With CCSD(T)//PBE0-D3(BJ), we obtain for the gas-phase reaction RhBr2 → RhBr + Br (remark: not checked against measurements; spin-orbit coupling is treated only roughly; the program warned about an electronic state) a DH_298 (bond dissociation enthalpy) of 251.4 kJ mol⁻¹.
Calculations on the gas-phase reaction Fe(OAc)2 → Fe(OAc) + OAc with CCSD(T)//PBE0-D3(BJ) (remark: not checked against measurements; a ground state's spin is unsure; the program warned about an electronic state) yield a DH_298 (bond dissociation enthalpy) of 485.0 kJ mol⁻¹.